{"formula": "fourth transition state in the aqueous cleavage of the Ti-O bond of Ti(OSiH3)2(OH)-OSiH3 (a cluster model of a silicate of Ti) by H2O2 (keeping its O-O bond)", "case": "3 further explicit waters, etchant at 1 mol/L, a path on which the metal first binds the new group; at this point: H transfer", "xc": "B3LYP-D4/C-PCM", "internuclear distance of the scissile Ti–O bond to the leaving group [Å]": 1.856, "imaginary-mode frequency ν_i (magnitude) [cm^-1]": 526}